OH adsorbed on W(110), with half a layer of O in threefold hollows (2×1) (coverage 0.88 per nm², intact) was studied in rev-vdW-DF2, where its closest bonding distance of adsorbate O to surface W equals 2.11 angstrom.